| crystal | space group | theory | result |
|---|---|---|---|
| Nb3AlC2 | P63/mmc, #194 | r2SCAN | square root of the per-axis mean-square displacement (MSD) of Nb at 0 K 0.031 Å; square root of the per-axis mean-square displacement (MSD) of Al at 0 K 0.053 Å; square root of the per-axis mean-square displacement (MSD) of C at 0 K 0.050 Å |
| In6S7 | P21/m, #11 | r2SCAN | high-frequency relative permittivity 8.76; refractive index 2.96; refractive index anisotropy (Δn) 0.087; sub-gap reflectivity R 0.245; optical polarizability 52.4 Å³ per formula unit; max. polar LO freq. 317 1/cm |